With r²SCAN, we obtain for Mn2NiTe4 (I4_1/amd) (remark: doubtful) a density of states within about 0.4 eV of the Fermi energy of 0.471 states/eV per atom, a spin polarization near the Fermi level of 68.05 % and a max. atomic spin moment m_s of 3.999 Bohr magnetons. With r2SCAN-L, we obtain for famatinite (Cu3SbS4) a density of states within about 0.4 eV of the Fermi energy of 0.295 states/eV per atom. Calculations on Cd substituting for Zn (5-fold site) in SrRh2Zn2 (Fmmm) (1 in 12) with HSE06 yield a density of states within about 0.4 eV of the Fermi energy of 0.327 states/eV per atom. Calculations on Ir2Sc2O7 (Fd-3m) with vdW-DF3-opt1 yield a density of states within about 0.4 eV of the Fermi energy of 0.508 states/eV per atom. Calculations on the neutral point defect V_O (site 1 of 2) in LaBa5O6 (C2/m) (periodic cell with 36 atoms) with r2SCAN+D3(BJ)-ATM yield a density of states within about 0.4 eV of the Fermi energy of 0.270 states/eV per atom. Calculations on the neutral point defect V_O (site 3 of 4) in ordered HfTa0.5Nb0.5O4 (Cmm2) (periodic cell with 24 atoms) with PBEsol yield a density of states within about 0.4 eV of the Fermi energy of 0.358 states/eV per atom. Calculations on a neutral C vacancy (site 5 of 6) in Nb2WSi3C6 (P3m1) (48-atom cell) with PBEsol yield a density of states within about 0.4 eV of the Fermi energy of 0.316 states/eV per atom. Calculations on the neutral point defect V_Ti in Cu4RhTi (F-43m) (periodic cell with 24 atoms) with r²SCAN yield a density of states within about 0.4 eV of the Fermi energy of 0.608 states/eV per atom. With PBEsol, we obtain for the point defect Ce_Mo in A15 IrMo3 (1 out of 24) a density of states within about 0.4 eV of the Fermi energy of 1.072 states/eV per atom. With SCAN+rVV10, we obtain for epsilon-Ti2N (P4_2/mnm) a density of states within about 0.4 eV of the Fermi energy of 0.469 states/eV per atom. Calculations on Ta substituting for V in VMo7 (P4/mmm) (1 in 4) with PBEsol yield a density of states within about 0.4 eV of the Fermi energy of 0.559 states/eV per atom. With LDA, we obtain for TaRhCu4 (F-43m) a density of states within about 0.4 eV of the Fermi energy of 0.419 states/eV per atom. Calculations on the point defect S_Sb in ordered Sc2As0.5Sb0.5Bi (P2/m) (1 out of 4) with HSE06 yield a density of states within about 0.4 eV of the Fermi energy of 0.184 states/eV per atom. Calculations on the point defect As_Si (site 4 of 11) in Si11C (P3m1) (As doping level: 9.09%) with HSE06 yield a density of states within about 0.4 eV of the Fermi energy of 0.242 states/eV per atom. With r2SCAN-L, we obtain for the point defect S_N (next to 3 Hf and 3 Sc) in Hf3Sc5N8 (R-3m) (1 out of 16) a density of states within about 0.4 eV of the Fermi energy of 0.232 states/eV per atom. With r²SCAN, we obtain for Ru substituting for Ir in CaIrO4 (P21/c) (1 in 4) a density of states within about 0.4 eV of the Fermi energy of 0.458 states/eV per atom, a spin polarization near the Fermi level of 45.40 %, a total spin magnetic moment of the cell of 4.995 Bohr magnetons and a max. atomic spin moment m_s of 1.011 Bohr magnetons. Calculations on a neutral La vacancy (site 4 of 4) in La9ScSn2 (P4/mmm) (24-atom cell) with PBEsol yield a density of states within about 0.4 eV of the Fermi energy of 1.315 states/eV per atom. Calculations on the point defect Hf_W in Al3Co3WTi (P-4m2) (1 out of 4) with MS0 yield a density of states within about 0.4 eV of the Fermi energy of 0.500 states/eV per atom, a spin polarization near the Fermi level of -3.56 %, a total spin magnetic moment of the cell of 24.16 Bohr magnetons and a max. atomic spin moment m_s of 1.826 Bohr magnetons. With LDA, we obtain for a neutral C interstitial in CoNi2Sb (P4/mmm) (32-atom cell) a density of states within about 0.4 eV of the Fermi energy of 0.821 states/eV per atom. Calculations on the point defect As_Ge (next to 3 In) in In2Ba3Ge4 (C2/m) (1 out of 12) with r²SCAN yield a density of states within about 0.4 eV of the Fermi energy of 0.239 states/eV per atom. With r²SCAN, we obtain for the neutral point defect H_i in NbZr4N5 (R-3m) (periodic cell with 30 atoms) a density of states within about 0.4 eV of the Fermi energy of 0.314 states/eV per atom. Calculations on Cu substituting for Ni in Mo4Ni3 (P6/mmm) (8.33% Cu) with BEEF-vdW yield a density of states within about 0.4 eV of the Fermi energy of 1.171 states/eV per atom. Calculations on As substituting for S in a sheet of NbS2 (1 in 24) with PBEsol yield a density of states within about 0.4 eV of the Fermi energy of 0.458 states/eV per atom. With r2SCAN+D3(BJ), we obtain for the point defect Ta_V (site 1 of 2) in SnV2ZrSe8 (P2/m) (1 out of 4) a density of states within about 0.4 eV of the Fermi energy of 0.435 states/eV per atom, a spin polarization near the Fermi level of 62.65 %, a total spin magnetic moment of the cell of 3.92 Bohr magnetons and a max. atomic spin moment m_s of 1.905 Bohr magnetons.